Calculations on intermetallic Ba<sub>3</sub>Pt<sub>3</sub>Zn (#12) with r2SCAN meta-GGA yield a V<sub>zz</sub> at the Zn nucleus of 2.81 ×10²¹ V/m², a zinc electric field gradient (EFG) asymmetry parameter of 0.57, an unsigned quadrupole coupling constant (QCC) of Zn of 8.30 MHz and a highest ν<sub>NQR</sub>(Zn) of 2.36 MHz.

Calculations on lanthanum dioxycarbonate (La<sub>2</sub>O<sub>2</sub>(CO<sub>3</sub>)) (#63) with r2SCAN meta-GGA yield a V<sub>zz</sub> at the La nucleus of -7.07 ×10²¹ V/m², a lanthanum electric field gradient (EFG) asymmetry parameter of 0.30, an unsigned quadrupole coupling constant (QCC) of La of 35.2 MHz, a highest ν<sub>NQR</sub>(La) of 7.48 MHz, a V<sub>zz</sub> at the C nucleus of 2.95 ×10²¹ V/m² and a carbon electric field gradient (EFG) asymmetry parameter of 0.14.

With r2SCAN meta-GGA, we obtain for intermetallic HfFeGa<sub>5</sub> (#123) a V<sub>zz</sub> at the Hf nucleus of -7.17 ×10²¹ V/m², a hafnium electric field gradient (EFG) asymmetry parameter of 0.00, an unsigned quadrupole coupling constant (QCC) of Hf of 584 MHz, a highest ν<sub>NQR</sub>(Hf) of 125 MHz, a V<sub>zz</sub> at the Fe nucleus of 3.04 ×10²¹ V/m² and an iron electric field gradient (EFG) asymmetry parameter of 0.00.

With r2SCAN meta-GGA, we obtain for Rb<sub>2</sub>LiIrF<sub>6</sub> (rubidium lithium iridium fluoride) (#225) a V<sub>zz</sub> at the Rb nucleus of 0.00 ×10²¹ V/m², a V<sub>zz</sub> at the Li nucleus of 0.00 ×10²¹ V/m², a V<sub>zz</sub> at the Ir nucleus of 0.00 ×10²¹ V/m², a V<sub>zz</sub> at the F nucleus of 16.0 ×10²¹ V/m² and a fluorine electric field gradient (EFG) asymmetry parameter of 0.00.

With r2SCAN+rVV10, we obtain for C<sub>20</sub>H<sub>20</sub>S<sub>4</sub>Sn (#82) a V<sub>zz</sub> at the Sn nucleus of -3.26 ×10²¹ V/m², a tin electric field gradient (EFG) asymmetry parameter of 0.00, a V<sub>zz</sub> at the S nucleus of 16.0 ×10²¹ V/m², a sulfur electric field gradient (EFG) asymmetry parameter of 0.34, an unsigned quadrupole coupling constant (QCC) of S of 26.8 MHz and a highest ν<sub>NQR</sub>(S) of 13.7 MHz.

Calculations on Ba<sub>3</sub>(BO<sub>3</sub>)P (#194) with r2SCAN meta-GGA yield a V<sub>zz</sub> at the O nucleus of -5.63 ×10²¹ V/m², an oxygen electric field gradient (EFG) asymmetry parameter of 0.65, an unsigned quadrupole coupling constant (QCC) of O of 3.48 MHz and a highest ν<sub>NQR</sub>(O) of 0.977 MHz.

Calculations on intermetallic GdGa<sub>6</sub> (#125) with r2SCAN meta-GGA yield a V<sub>zz</sub> at the Gd nucleus of -3.52 ×10²¹ V/m², a gadolinium electric field gradient (EFG) asymmetry parameter of 0.00, an unsigned quadrupole coupling constant (QCC) of Gd of 108 MHz and a highest ν<sub>NQR</sub>(Gd) of 54.1 MHz.

Calculations on LaRh6SiSb3 (P-6m2) with r2SCAN meta-GGA yield a V<sub>zz</sub> at the La nucleus of -4.05 ×10²¹ V/m², a lanthanum electric field gradient (EFG) asymmetry parameter of 0.00, an unsigned quadrupole coupling constant (QCC) of La of 20.2 MHz, a highest ν<sub>NQR</sub>(La) of 4.33 MHz, a V<sub>zz</sub> at the Si nucleus of -0.09 ×10²¹ V/m² and a silicon electric field gradient (EFG) asymmetry parameter of 0.00.

Calculations on SnNb<sub>4</sub>Se<sub>8</sub> (tin niobium selenide) (#12) with r2SCAN+rVV10 yield a V<sub>zz</sub> at the Sn nucleus of 1.72 ×10²¹ V/m² and a tin electric field gradient (EFG) asymmetry parameter of 0.45.

With r2SCAN+rVV10, we obtain for K6NbTlAs4 (Pnma) a V<sub>zz</sub> at the Nb nucleus of -0.95 ×10²¹ V/m², a niobium electric field gradient (EFG) asymmetry parameter of 0.66, an unsigned quadrupole coupling constant (QCC) of Nb of 7.34 MHz, a highest ν<sub>NQR</sub>(Nb) of 1.18 MHz, a V<sub>zz</sub> at the Tl nucleus of 32.7 ×10²¹ V/m² and a thallium electric field gradient (EFG) asymmetry parameter of 0.33.

Calculations on CdZnSe<sub>2</sub> (cadmium zinc selenide) (#62) with r2SCAN+rVV10 yield a V<sub>zz</sub> at the Cd nucleus of 14.4 ×10²¹ V/m², a cadmium electric field gradient (EFG) asymmetry parameter of 0.45, a V<sub>zz</sub> at the Zn nucleus of -1.02 ×10²¹ V/m², a zinc electric field gradient (EFG) asymmetry parameter of 0.62, an unsigned quadrupole coupling constant (QCC) of Zn of 3.00 MHz and a highest ν<sub>NQR</sub>(Zn) of 0.846 MHz.

With r2SCAN+rVV10, we obtain for Cs<sub>3</sub>ThU<sub>3</sub>Se<sub>8</sub> (cesium thorium uranium selenide) (#166) a V<sub>zz</sub> at the Cs nucleus of -11.3 ×10²¹ V/m², a cesium electric field gradient (EFG) asymmetry parameter of 0.51, an unsigned quadrupole coupling constant (QCC) of Cs of 0.937 MHz, a highest ν<sub>NQR</sub>(Cs) of 0.195 MHz, a V<sub>zz</sub> at the Th nucleus of 11.3 ×10²¹ V/m² and a thorium electric field gradient (EFG) asymmetry parameter of 0.00.

Calculations on KZnPuTe<sub>3</sub> (potassium zinc plutonium telluride) (#63) with r2SCAN+rVV10 yield a V<sub>zz</sub> at the K nucleus of -0.33 ×10²¹ V/m², a potassium electric field gradient (EFG) asymmetry parameter of 0.16, an unsigned quadrupole coupling constant (QCC) of K of 0.480 MHz, a highest ν<sub>NQR</sub>(K) of 0.241 MHz, a V<sub>zz</sub> at the Zn nucleus of -3.03 ×10²¹ V/m² and a zinc electric field gradient (EFG) asymmetry parameter of 0.53.

With r2SCAN meta-GGA, we obtain for Sc6CSe5 (C2/m) a V<sub>zz</sub> at the C nucleus of 0.09 ×10²¹ V/m² and a carbon electric field gradient (EFG) asymmetry parameter of 0.01.

With r2SCAN+U, we obtain for KTlNpCl<sub>6</sub> (potassium thallium neptunium chloride) (#163) a V<sub>zz</sub> at the K nucleus of 0.86 ×10²¹ V/m², a potassium electric field gradient (EFG) asymmetry parameter of 0.00, an unsigned quadrupole coupling constant (QCC) of K of 1.25 MHz, a highest ν<sub>NQR</sub>(K) of 0.626 MHz, a V<sub>zz</sub> at the Tl nucleus of 3.52 ×10²¹ V/m² and a thallium electric field gradient (EFG) asymmetry parameter of 0.00.

Calculations on intermetallic CaLaMg<sub>2</sub>Co (#123) with r2SCAN meta-GGA yield a V<sub>zz</sub> at the Ca nucleus of 0.56 ×10²¹ V/m², a calcium electric field gradient (EFG) asymmetry parameter of 0.00, an unsigned quadrupole coupling constant (QCC) of Ca of 0.557 MHz, a highest ν<sub>NQR</sub>(Ca) of 0.119 MHz, a V<sub>zz</sub> at the La nucleus of 8.48 ×10²¹ V/m² and a lanthanum electric field gradient (EFG) asymmetry parameter of 0.00.